Pb4ZrTi3O12 (I4mm); DFT-HSE06; theoretical band gap with spin-orbit coupling 3.25 eV; density 7.54 g/cm³; energy above competing phases 23 meV/atom
MgNiSi2O6 (C2/c, #15); r2SCAN+U (remark: without scattering by spins); lattice thermal conductivity along a at 300 K by the Boltzmann equation in r2SCAN+U 10.53 W/(m K); lattice thermal conductivity along b at 300 K by the Boltzmann equation in r2SCAN+U 10.37 W/(m K); lattice thermal conductivity along c at 300 K by the Boltzmann equation in r2SCAN+U 15.75 W/(m K); lattice thermal conductivity in its best direction at 300 K by the Boltzmann equation in r2SCAN+U 18.67 W/(m K); mean lattice thermal conductivity with one isotope of each element at 300 K by the Boltzmann equation in r2SCAN+U 12.94 W/(m K)
AgZnGaTe3 (Cm), temperature: 300, grain: 20; Boltzmann equation in PET-MAD, on a structure that the potential relaxed and DFT didn't; share of the lattice thermal conductivity that is tunnelling between modes at 300 K by the Boltzmann equation in a learned potential 1.72 %; share of the heat-carrying phonons' scattering that is by four-phonon collisions at 300 K by the Boltzmann equation in a learned potential 19.5 %; free path beyond which half of the heat is carried at 300 K by the Boltzmann equation in a learned potential 114.1 nm; lattice thermal conductivity along a at 300 K by the Boltzmann equation in a learned potential 3.74 W/(m K); lattice thermal conductivity along b at 300 K by the Boltzmann equation in a learned potential 3.82 W/(m K); lattice thermal conductivity along c at 300 K by the Boltzmann equation in a learned potential 3.59 W/(m K)
CaMnSe2 (R-3m, #166); DFT-r2SCAN; bulk modulus 61 GPa
ilmenite CdSnO3 (R-3); r2SCAN+U; bulk modulus 152 GPa [experimental value: CdSnO3 (phase not stated): bulk modulus 185 GPa]
AuCd3 (Pm-3m, #221); DFT-r2SCAN; bulk modulus 80 GPa
CdZn4Se4S (Imm2, #44); DFT-r2SCAN; volume 23.2 Å³ per atom
CaInP (P4/nmm); G0W0@r2SCAN; lifetime of electrons at 2 eV by G0W0 7.1 fs; inelastic mean free path of electrons at 2 eV by G0W0 7.1 nm; inelastic mean free path of electrons at 5 eV by G0W0 1.9 nm; lifetime of holes at 2 eV by G0W0 1.8 fs; inelastic mean free path of holes at 2 eV by G0W0 0.9 nm
CrTiO4(SO4) (P3, #143); r2SCAN+U; formation energy -1.98 eV per atom
Ag2CrO4 (Pnma); r2SCAN+rVV10; net magnetic moment 0.00 μB per atom
α-PbO2-type magnesium hydride; r2SCAN with independent particles and HSE06's gap, at long wavelengths; long-wave birefringence by independent particles 0.017; long-wave refractive index by independent particles 1.87 [experimental value: MgH2 (P42/mnm): refractive index 1.96 (at 589 nm, greatest principal value)]
Pd4Se (P-421c, #114); r2SCAN+rVV10; width of the hyperbolic range of photon energy 0.00 eV; chroma C* 5; lightness L* 76; redness a* 3; yellowness b* 3; least plasma energy over polarisations 2.33 eV
luzonite-type In0.25Ga0.75P; r2SCANh; static dielectric constant 11.3
Tl2CuBr4 (P4/mmm, #123); DFT-r2SCAN; net magnetic moment 0.00 μB per atom
Y3U2Ru4 (C2/m, #12), (20-1) face; DFT-r2SCAN; work function 2.87 eV
FeO (C2/c); r2SCAN+U; density 5.79 g/cm³; energy above competing phases 10 meV/atom [experimental value: FeO (wüstite, NaCl type, Fm-3m): density 5.7 g/cm³ (iron-deficient Fe1-xO)]